Computed values

HSE06 on r2SCAN geometries gives a Zn atom (bonded to 4 O; 2.54 Å from the defect) at interstitial H (charge +1; as a hydroxyl; nearest metals Ga at 2.4 Å, Zn at 2.5 Å, In at 2.6 Å, In at 2.8 Å and Zn at 3.4 Å) in amorphous In-Ga-Zn-O (In:Ga:Zn = 1:4:1) (remark: such values missed their lab check; a learned potential made the glass) a ⁶⁷Zn quadrupolar coupling constant C_Q of 25.7 MHz. HSE06 on r2SCAN geometries gives a Zn atom (bonded to 4 O; 2.99 Å from the defect) at an O vacancy holding two H (charge 0; as two H on metals; the missing O was bonded to 1 In and 3 Zn; nearest metals Zn at 1.8 Å, In at 1.8 Å, Zn at 2.2 Å, Zn at 2.7 Å and In at 3.2 Å) in amorphous In-Zn-O with In:Zn = 1:2 (remark: such values missed their lab check; a learned potential made the glass) a ⁶⁷Zn quadrupolar coupling constant C_Q of -13.4 MHz. r2SCAN gives a Zn atom (bonded to 4 O; 2.64 Å from the defect) at an O vacancy holding one H (charge -1; as H on metal; the missing O was bonded to 3 In and 1 Zn; nearest metals In at 2.0 Å, In at 2.1 Å, Zn at 2.4 Å, Zn at 3.2 Å and Zn at 3.2 Å) in amorphous In-Ga-Zn-O (In:Ga:Zn = 2:1:3) (remark: such values missed their lab check; a learned potential made the glass; it may ionize in a larger cell; metals trap two of the electrons, and in HSE06 such forms are almost never as stable as charge +1; includes a lasting rearrangement of the glass) a ⁶⁷Zn quadrupolar coupling constant C_Q of 19.3 MHz and an asymmetry parameter η of the electric field gradient tensor of 0.65. HSE06 on r2SCAN geometries gives a Zn atom (bonded to 3 O and 1 H; to 4 O without the defect; 1.87 Å from the defect) at an O vacancy holding two H (charge 0; as two H on metals; the missing O was bonded to 1 Ga and 2 Zn; nearest metals Ga at 1.9 Å, Zn at 1.9 Å, Zn at 2.1 Å, Zn at 3.1 Å and Ga at 3.3 Å) in amorphous In-Ga-Zn oxide (In:Ga:Zn = 1:1:2) (remark: such values missed their lab check; a learned potential made the glass) a ⁶⁷Zn quadrupolar coupling constant C_Q of 29.7 MHz. HSE06 on r2SCAN geometries gives a Zn atom (bonded to 4 O; 3.19 Å from the defect) at interstitial H (charge -1; as H on metal; nearest metals Zn at 1.6 Å, Zn at 1.7 Å, Zn at 2.8 Å, Zn at 3.1 Å and Zn at 3.2 Å) in amorphous In-Zn-O with In:Zn = 1:3 (remark: such values missed their lab check; a learned potential made the glass; usually not the lowest form at this charge; includes a lasting rearrangement of the glass) a ⁶⁷Zn quadrupolar coupling constant C_Q of 11.9 MHz. LAK on r2SCAN geometries predicts that a Zn atom (bonded to 3 O; 3.98 Å from the defect) at an O vacancy holding one H (charge +1; as H on metal; the missing O was bonded to 2 Ga and 1 Zn; nearest metals Ga at 1.9 Å, Zn at 2.0 Å, Ga at 2.5 Å, Ga at 2.5 Å and Zn at 3.5 Å) in amorphous Ga-Zn oxide (Ga:Zn = 2:1) (remark: such values missed their lab check; a learned potential made the glass; includes a lasting rearrangement of the glass) has a ⁶⁷Zn quadrupolar coupling constant C_Q of 53.2 MHz. r2SCAN with semicore states predicts that a Zn atom (bonded to 4 O at 1.90 to 2.02 Å) in amorphous In-Ga-Zn-O (In:Ga:Zn = 1:2:1) (quenched structure 5, no defects) (remark: such values missed their lab check; a learned potential made the glass) has a ⁶⁷Zn quadrupolar coupling constant C_Q of 17.1 MHz. r2SCAN predicts that a Zn atom (bonded to 4 O; 3.08 Å from the defect) at an O vacancy holding two H (charge +2; as one H on metal and a hydroxyl; the missing O was bonded to 1 In and 2 Zn; nearest metals Zn at 1.9 Å, Zn at 2.0 Å, In at 2.2 Å, Zn at 2.7 Å and Zn at 3.1 Å) in amorphous In-Ga-Zn-O (In:Ga:Zn = 5:1:6) (remark: such values missed their lab check; a learned potential made the glass) has a ⁶⁷Zn quadrupolar coupling constant C_Q of 22.4 MHz and an asymmetry parameter η of the electric field gradient tensor of 0.41. LAK on r2SCAN geometries predicts that a Zn atom (bonded to 4 O; 2.93 Å from the defect) at interstitial H (charge -1; as H on metal; nearest metals Zn at 1.6 Å, Zn at 1.7 Å, Ga at 2.5 Å, Zn at 2.9 Å and Zn at 2.9 Å) in amorphous Ga-Zn oxide (Ga:Zn = 1:2) (remark: such values missed their lab check; a learned potential made the glass; usually not the lowest form at this charge; includes a lasting rearrangement of the glass) has a ⁶⁷Zn quadrupolar coupling constant C_Q of 14.4 MHz. LAK on r2SCAN geometries gives a Zn atom (bonded to 4 O at 1.96 to 2.04 Å) (the higher in coupling of 2 such) in amorphous Ga-Zn oxide (Ga:Zn = 1:5) (defect-free, quenched sample 5) (remark: such values missed their lab check; a learned potential made the glass) a ⁶⁷Zn quadrupolar coupling constant C_Q of 43.2 MHz. r2SCAN predicts that a Zn atom (bonded to 4 O; 2.54 Å from the defect) at interstitial H (charge -1; as a hydroxyl; nearest metals Zn at 2.5 Å, Ga at 2.5 Å, Zn at 2.5 Å, Ga at 2.6 Å and Ga at 3.0 Å) in amorphous Ga-Zn-O with Ga:Zn = 1:1 (remark: such values missed their lab check; a learned potential made the glass; metals trap two of the electrons; includes a lasting rearrangement of the glass) has a ⁶⁷Zn quadrupolar coupling constant C_Q of -23.4 MHz and an asymmetry parameter η of the electric field gradient tensor of 0.75. r2SCAN predicts that a Zn atom (bonded to 4 O; 3.58 Å from the defect) at an O vacancy holding one H (charge -1; as H on metal; the missing O was bonded to 2 In and 1 Zn; nearest metals In at 1.7 Å, Zn at 1.8 Å, In at 2.6 Å, Zn at 2.8 Å and In at 3.0 Å) in amorphous In-Zn-O with In:Zn = 1:5 (remark: such values missed their lab check; a learned potential made the glass; it may ionize in a larger cell; metals trap two of the electrons, and in HSE06 such forms are almost never as stable as charge +1) has a ⁶⁷Zn quadrupolar coupling constant C_Q of 8.9 MHz and an asymmetry parameter η of the electric field gradient tensor of 0.59. LAK on r2SCAN geometries predicts that a Zn atom (bonded to 4 O; 2.59 Å from the defect) at interstitial H (charge +1; as a hydroxyl; nearest metals Zn at 2.4 Å, Ga at 2.4 Å, Zn at 2.6 Å, In at 2.7 Å and Ga at 3.3 Å) in amorphous In-Ga-Zn-O (In:Ga:Zn = 1:1:4) (remark: such values missed their lab check; a learned potential made the glass; includes a lasting rearrangement of the glass) has a ⁶⁷Zn quadrupolar coupling constant C_Q of 37.4 MHz. HSE06 on r2SCAN geometries predicts that a Zn atom (neighbours O at 1.90, 2.17 and 2.17 Å; H at 1.57 Å; nearest metal Zn at 2.82 Å; 1.57 Å from the defect) at interstitial H (charge -1; as H on metal; nearest metals Zn at 1.6 Å, Zn at 1.8 Å, Ga at 2.5 Å, Zn at 3.1 Å and In at 3.2 Å) in amorphous In-Ga-Zn-O (In:Ga:Zn = 1:3:6) (remark: such values missed their lab check; a learned potential made the glass; usually not the lowest form at this charge; the sign means little, as η is near 1) has a ⁶⁷Zn quadrupolar coupling constant C_Q of -44.8 MHz and an asymmetry parameter η of the electric field gradient tensor of 0.85. HSE06 on r2SCAN geometries predicts that a Zn atom (bonded to 4 O; 3.65 Å from the defect) (the higher in coupling of 2 such) at an O vacancy (charge 0; the missing O was bonded to 1 In and 2 Zn; nearest metals Zn at 1.4 Å, Zn at 1.7 Å, In at 1.9 Å, Zn at 3.4 Å and Zn at 3.5 Å) in amorphous In-Zn-O with In:Zn = 1:1 (remark: such values missed their lab check; a learned potential made the glass) has a ⁶⁷Zn quadrupolar coupling constant C_Q of 25.6 MHz. LAK on r2SCAN geometries gives a Zn atom (bonded to 4 O at 1.95 to 2.12 Å) in amorphous In-Ga-Zn-O (In:Ga:Zn = 2:1:2) (quenched structure 5, no defects) (remark: such values missed their lab check; a learned potential made the glass) a ⁶⁷Zn quadrupolar coupling constant C_Q of 19.9 MHz.